Computed values

With PET-OMat-S (machine-learned potential), we obtain for Sc3Ru2Cu (P4/mmm) an elastic constant C44 of 41.57 GPa, a Poisson's ratio (Hill average) of 0.333, a longitudinal speed of sound in a polycrystal of 5.029 km/s, a transverse speed of sound in a polycrystal of 2.518 km/s and an elastic Debye temperature of 328.1 K.
Calculations on substitutional Fe on the Al site (FeAl) in In2AlAs3 (P2_1) (on 1 of 4 sublattice sites) with DFT (PBEsol) (remark: doubtful: the moment doesn't fit the electron count, so bands are partly filled on this k-mesh) yield a net spin moment of the cell of 4.298 μB and a largest spin moment on one atom of 3.100 μB.
Calculations on a neutral P vacancy (site 3 of 7) in Ga5Al2P7 (R3m) (42-atom cell) with HSE06 hybrid DFT (remark: doubtful) yield a calculated widest gap near the Fermi level of 0.890 eV, a net spin moment of the cell of 1 μB and a largest spin moment on one atom of 0.148 μB.
Calculations on a neutral Se vacancy (VSe) in YTlSeTe (P-6m2) (32 atoms per supercell, pure elements as reference) with WC (remark: doubtful: it includes the strain energy of another functional's geometry) yield a formation energy of 4.3 eV.